Calculated properties

- one B atom on unsupported pristine monolayer MoS2 in the 1H phase: rev-vdW-DF2 on r2SCAN+rVV10 geometries (remark: r2SCAN+rVV10 missed the one such barrier measured; the top may be in a higher spin state; the top is a crossing of two spin states, not a saddle; partly strain, at r2SCAN+rVV10's lattice constant) E_TS for permeation (relative to the free atom) -1.96 eV
- amorphous oxide with a metal composition of In:Ga:Zn = 2:3:1, O atom (neighbours Ga at 1.88 Å (which has 5 O), Ga at 1.89 Å (4 O), In at 2.09 Å (6 O), Zn at 2.27 Å (5 O)), defect-free quenched configuration #8, spectral broadening 1 eV, measured ZnO peak used as the energy calibration standard: r2SCAN with a full core hole (remark: such values missed their lab check; a learned potential made the glass) X-ray absorption onset E_onset at the O K edge (0.25 Mb criterion) 532.50 eV, centre of gravity of the oxygen K-edge X-ray absorption spectrum over 528–548 eV 538.97 eV, 1st peak energy in O K-XANES (of 3 peaks) 534.8 eV, O K-edge XAS peak position (peak 2 of 3) 539.0 eV, photon energy at the 3rd of 3 O K-edge absorption maxima 543.9 eV
- gaseous Sb(SiMe3)3, name: tris(trimethylsilyl)antimony: G0W0@ωB97X-D3(BJ)//ωB97X-D3(BJ) (remark: not checked against measurements) IE of occupied level 2, numbered from the top with degenerate levels merged 8.8 eV, IE of occupied level 3, numbered from the top with degenerate levels merged 10.8 eV, IE of occupied level 4, numbered from the top with degenerate levels merged 11.0 eV, IE of occupied level 5, numbered from the top with degenerate levels merged 13.5 eV, IE of occupied level 6, numbered from the top with degenerate levels merged 13.7 eV, IE of occupied level 7, numbered from the top with degenerate levels merged 14.1 eV
- a Ge dangling bond (backed by two Ge and one O) near the interface of Al2O3 on Ge(001), 0.3 Å into the Ge from interface 2, the lower (001) face of Ge against Al2O3, total charge 0, reaction: Ge-H + HF → Ge-F + H2: r2SCAN+rVV10 (remark: one path at one site in one model; the products have a lower arrangement; not checked against measurements) reverse reaction barrier 0.62 eV
- α-cristobalite SiO2(101) with 4.9 single silanols per nm², band of the C-C stretch of CH3 bonded to C (one mode per cell) at the reacting site after the step O-SiMe3* + AlMe2(OiPr) → O-AlMe(OiPr)* + SiMe4 (earlier: SiMe3(NMe2) binds at O-H and loses NMe2 as HNMe2), 1.6 nm² cell: r2SCAN+rVV10 (remark: the product may have lower forms) average length of the bonds undergoing the stretching vibration 1.518 Å, longitudinal Cartesian force constant between the bonded atoms 18.4 eV/Å², portion of the band attributable to the stated motion 63 %
- transition state for the gas-phase protolysis reaction Ta(CH3O)(CH3)2Cl2 + CH3OH → Ta(CH3O)2(CH3)Cl2 + CH4, reaction path with spin multiplicity 1: ωB97X-D3(BJ) r_Ta–C (breaking bond) 2.38 Å, Mayer bond order of the breaking Ta–C bond 0.68, r_H–O (breaking bond) 1.18 Å, Mayer bond order of the breaking H–O bond 0.47, length of the forming Ta–O bond 2.10 Å, Ta–O Mayer bond order (forming bond) 0.59
- Mo_ad on the Si-terminated (112) surface of MoSi2 (C11b), lowest-energy surface reconstruction found within the (1×1) cell: r2SCAN + transition-state theory with r2SCAN vibrations (remark: this method missed its lab check on pure metals' adatoms; a lower path may exist; may depend on the cell's size; uses lower magnetic states in which it wasn't relaxed; this form of the face wouldn't be stable in equilibrium; may not be converged with the cell's size) log10 of the surface mass-transport diffusivity δD (cm³/s) at 100 °C along [11-1], stoichiometric crystal -59.3, log10 of the surface mass-transport diffusivity δD (cm³/s) at 300 °C along [11-1], stoichiometric crystal -41.5, log10 of the surface mass-transport diffusivity δD (cm³/s) at 400 °C along [11-1], stoichiometric crystal -36.5
- substitutional Ni on W sites at the (114)[1-10] symmetric tilt grain boundary of C11b-WSi2, W substitutional site, 1.1 Å off the boundary plane, 1 solute/0.82 nm²: r²SCAN (remark: not checked against measurements) solute binding energy relative to a substitutional site in bulk WSi2, negative if bound -1.96 eV
- monoclinic ZrO2 in P21/c, Y on Zr's site next to a vacancy of O, charge 0, spin 1/2, on the O site with 3 Zr at a mean 2.09 Å, about C1 symmetry, nucleus: O with 3 Zr at 2.11 to 2.30 Å and 1 Y at 2.29 Å, 4.52 Å from the atom with the most spin: r2SCAN on HSE06 geometries eQV_zz/h at the ¹⁷O nucleus 1.48 MHz, N↑ − N↓ in the atom's Voronoi cell 0.045 electrons
- AlN:Sb (P63mc, [Sb] = 1.3×10²¹ cm⁻³, 2.78% of N sites), periodic dopants in the neutral charge state, lattice vectors of the r2SCAN-relaxed undoped host, spin-orbit effects omitted: r²SCAN (remark: not checked against measurements) doping-induced shift of the lowest sublevel of the split valence band edge -0.167 eV, VBM spectral weight (lowest split component) 84 %, energy shift upon doping of the second-lowest component of the split valence band maximum 1.408 eV, share of the valence-band-edge spectral weight in the second-lowest split level 10 %
- gas-phase dissociative ionization e⁻ + WCl5(OtBu) → WCl5⁺ + OtBu + 2 e⁻: ωB97M-V//ωB97X-D3(BJ) (remark: not checked against measurements) minimum energy thermochemically required for the reaction at 0 K 11.63 eV
- Ti(OiPr)4 adsorbed on bare GaAs(110), not dissociated, surface concentration 0.55E14 cm-2: ωB97M-V//r2SCAN+rVV10 (remark: the same calculation in r2SCAN+rVV10 missed its lab check) E_ads (negative for stable adsorption) -2.04 eV
- a 3-atom Au cluster on bare RuO2(110), unreacted with the surface: r2SCAN+rVV10 (remark: this method missed its lab check; the slab's magnetism may be an artefact) total energy difference, heaped or upright configuration minus flat-lying configuration -0.10 eV
- Si, pair made of aluminum on a lattice site and nitrogen on a lattice site (Al_Si–N_Si), total magnetization (μB): 0 for q = 0, 1 for q = -1: r²SCAN (remark: such barriers missed their lab check, and real ones can be far lower) classical barrier for electron capture at charge state 0 (configuration-coordinate diagram) 0.15 eV
- N2H4(ads) on Ru(10-15) with an initial EtCp coverage of 1.8 per nm², supercell area of 1.69 nm²: RPBE//rev-vdW-DF2 (remark: the same calculation in rev-vdW-DF2 missed its lab check on clean surfaces; the clean surface's cell may differ in width) ΔE_ads relative to the clean surface (positive = weaker adsorption) 0.71 eV
- In-Ga-O in the amorphous phase (In:Ga at. ratio 1:5), O atom (bonded to 3 Ga at 1.83 to 1.98 Å), quenched, defect-free, sample ID 3: r2SCAN with semicore states (remark: such values missed their lab check; a learned potential made the glass) ¹⁷O NMR quadrupolar coupling parameter C_Q 4.70 MHz